DFT results

Q: What does DFT (r2SCAN) give for HfAg₃LiS₄ (P4̄3m)?
A: The me* is 0.36 mₑ.

Q: What does r²SCAN+rVV10 give for In₃Tl₄NaBr₈ (R3̄m)?
A: The me* is 0.30 mₑ.

Q: What does r²SCAN+rVV10 give for C₁₄H₂₀O₅ (P2₁)?
A: The me* is 4.30 mₑ.

Q: What does DFT (r2SCAN) give for Ba₂AgP₂O₈ (C2/m)?
A: The me* is 4.40 mₑ.

Q: What does r²SCAN+rVV10 give for RbCdRhBr6 (P312)?
A: The me* is 5.70 mₑ.

Q: What does r²SCAN+rVV10 give for Tl₅Se₂Br (I4/mcm)?
A: The me* is 0.24 mₑ.

Q: What does DFT (r2SCAN) give for V₂K₂RbCsO₇ (C2/m)?
A: The me* is 4.10 mₑ.

Task: estimate the r²SCAN+rVV10 result for NbAg₃S₄ (P4̄3m).
Answer: me* 1.50 mₑ